First-principles data

At the DD-PBE0 on HSE06 geometries level, Zr on Al's site next to interstitial H in wurtzite AlN (P63mc) (charge +1, spin 1/2, about Cs symmetry, nucleus: Al with 4 N at 1.88 to 1.90 Å, 4.06 Å from the atom with the most spin) (remark: this charge is never the stable one; the isotropic part lacks core polarization) shows a ²⁷Al Fermi contact coupling A_iso of 19.6 MHz and a ²⁷Al anisotropic hyperfine constant b (A∥ = a + 2b) of 2.20 MHz.

At the hybrid DFT (HSE06) level, a Ca–Ge defect pair (Ca_Al–Ge_Al) in sapphire (alumina) (charge +1, spin 1/2, about C1 symmetry, nucleus: Al with 6 O at 1.80 to 2.18 Å, 2.18 Å from the atom with the most spin) (remark: the isotropic part lacks core polarization) shows a ²⁷Al Fermi contact coupling A_iso of -23.3 MHz and a ²⁷Al anisotropic hyperfine constant b (A∥ = a + 2b) of 0.48 MHz.